DFT results

According to DFT (PBEsol), Ru6NbTi in P4/mmm has a DOS near E_F (about ±0.2 eV) of 1.208 states/eV per atom, an isotropic shear modulus μ (Hill approximation) of 130.2 GPa, an E_VRH of 339.1 GPa, a C11 of 408.5 GPa, a C12 of 218.5 GPa and a C13 of 230.5 GPa. According to PET-MAD-S 1.6 (machine-learned potential), ordered Sn0.5Ge0.5O2 in Pnc2 has a cell volume per atom of 10.5 Å3/atom. At the hybrid DFT (HSE06) level, Al3InBP5 in R3m shows a calculated bandgap of 1.00 eV. According to mBEEF, Cd4SSe2Te in Pmm2 (remark: doubtful: it includes the strain energy of another functional's geometry) has a ΔH_f of -0.65 eV/atom.